* wurtzite Zn0.67Mg0.33O with indium substituted on 12.5% of cation sites and a compensating cation-vacancy concentration of 6.25% of cation sites, zero pressure, one Zn23Mg16In6O48 SQS: r²SCAN+rVV10 (remark: not checked against measurements) lattice parameter a 3.340 Å, c 4.932 Å
* AlN:Zn,Ge (25 and 25 cat%, respectively), layered hexagonal structure with the layers fixed flat, zero pressure, one Al24Zn12Ge12N48 SQS: r2SCAN meta-GGA (remark: not checked against measurements) lattice parameter a 3.309 Å, c 4.420 Å
* rock-salt MgO with 2 Zr for Mg and 2 Mg vacancies in 16 formula units, lowest arrangement found, stress-free, space group C2/m, pseudocubic axes a ≤ b ≤ c: DFT-LDA (remark: not checked against measurements) lattice parameter a 4.132 Å, b-axis length 4.256 Å, lattice constant c 4.256 Å, Vf.u. 18.71 Å³, maximum deviation of the cell angles from 90° 0.5 °
* perovskite SrZrO3 with 2 Er for Zr and 1 O vacancy in 8 formula units, lowest arrangement found, stress-free, space group Pm, pseudocubic axes a ≤ b ≤ c: r²SCAN+rVV10 (remark: not checked against measurements) lattice parameter a 4.106 Å, b-axis length 4.131 Å, lattice constant c 4.140 Å, Vf.u. 70.23 Å³, average M–X–M angle between connected octahedra 154.1 °, maximum deviation of the cell angles from 90° 0.6 °
* zinc blende ZnO with Sc on 8.33% of the cation sites and compensating vacancies on 4.17% of the cation sites, stress-free, one quasi-random Zn42Sc4O48 cell: r²SCAN+rVV10 lattice parameter a 4.541 Å
* GaN:Ca,Hf (8.33 and 8.33 cat%, respectively), layered hexagonal structure with the layers fixed flat, film constrained in plane to the (0001) net of the wurtzite phase, equibiaxial strain +2%, alloy modeled by one Ga40Ca4Hf4N48 SQS: r²SCAN+rVV10 (remark: not checked against measurements) lattice parameter a 3.328 Å, c 4.819 Å
* layered hexagonal GaN doped with 16.7 cat% In, held flat, film constrained in plane to the (0001) net of the wurtzite phase, equibiaxial strain -3%, alloy modeled by one Ga40In8N48 SQS: DFT (PBEsol) (remark: not checked against measurements) lattice parameter a 3.144 Å, c 6.011 Å
* PtAl2 (Fm-3m), fluorite-type structure, under a constant hydrostatic pressure of 4 GPa: r2SCAN meta-GGA lattice parameter a 5.847 Å [measured: PtAl2 (cF12, Fm-3m) at ambient pressure: a = 5.92 Å]
* ferroelectric orthorhombic Hf0.5Zr0.5O2 (space group Pca21) with 1.56% of the anion sites occupied by S, zero pressure, one Hf16Zr16O63S SQS: DFT (PBEsol) (remark: not checked against measurements) lattice parameter a 5.258 Å, b-axis lattice constant 5.053 Å, c 5.062 Å
* layered hexagonal ZnO doped with 33.3 cat% Mn, held flat, zero pressure, one Zn32Mn16O48 SQS: r2SCAN meta-GGA (remark: not checked against measurements) lattice parameter a 3.484 Å, c 4.471 Å
* zinc blende Al0.75Sc0.25N with Zn on 8.33% of the cation sites and Zr on 8.33% of the cation sites, stress-free, one quasi-random Al28Sc12Zr4Zn4N48 cell: DFT (PBEsol) (remark: not checked against measurements) lattice parameter a 4.558 Å
* HfO2:(Y,P) in the polar Pca2₁ phase, on 3.12% and 3.12% of cation sites respectively, zero pressure, one Hf30YPO64 SQS: r2SCAN meta-GGA (remark: not checked against measurements) lattice parameter a 5.264 Å, b-axis lattice constant 5.039 Å, c 5.081 Å